{"compound": "AcMg2Bi2", "space_group": "P-3m1", "method": "r2SCAN+rVV10, from the Fermi surface", "mean plasma frequency [eV]": 3.62}
{"compound": "Mg₃Al₄C₄S", "space_group": "#194", "method": "r2SCAN with the gap of HSE06, with independent particles", "extinction coefficient κ of the film at a wavelength of 633 nm": 0.00, "film refractive index at 633 nm": 2.71}
{"compound": "Ba₂AgScO₄", "space_group": "#123", "method": "r2SCAN+rVV10", "density ρ [g cm⁻³]": 5.78, "energy relative to competing phases [meV atom⁻¹]": -1, "atomisation energy per atom [eV per atom]": 5.65}
{"compound": "Rb₂MgMnF₆", "space_group": "#225", "system": "temperature: 300", "method": "r2SCAN+U", "Γ_4ph/Γ_total of heat-carrying phonons at 300 K (r2SCAN+U, BTE) [%]": 13.2, "MFP above which phonons contribute half of κL at 300 K from the Boltzmann transport equation with r²SCAN+U [nm]": 10.8}
{"compound": "Nb2GaC MAX phase", "space_group": "P63/mmc", "method": "r2SCAN", "net magnetization [μB per atom]": 0.00}
{"compound": "Cu₂ZnGeTe₄", "space_group": "#7", "method": "HSE06", "theoretical bandgap energy [eV]": 0.65}
{"compound": "NaW₃O₈", "space_group": "#38", "method": "r2SCAN", "width of the transparency window above the lowest plasmon [eV]": 1.28, "width of the hyperbolic energy window [eV]": 0.21, "chroma C*": 61, "L*": 87, "CIELAB a*": -8, "color coordinate b*": 60}
{"compound": "BaSn₃S₄", "space_group": "#6", "method": "r2SCAN+rVV10", "theoretical bandgap energy [eV]": 1.01}
{"compound": "Li2Zr7S9", "space_group": "P3m1", "method": "PBEsol", "bulk modulus K [GPa]": 102}
{"compound": "Rb₄TeO₅", "space_group": "#2", "method": "r2SCAN", "remark": "or more", "hole effective mass in the heaviest direction [m0]": 50}
{"compound": "Cu2V2O7", "space_group": "Fdd2", "method": "r2SCAN+U", "shear modulus μ [GPa]": 29, "Young modulus [GPa]": 78}
{"compound": "MnFe₂Pt", "space_group": "#123", "method": "r2SCAN", "bulk modulus K [GPa]": 160}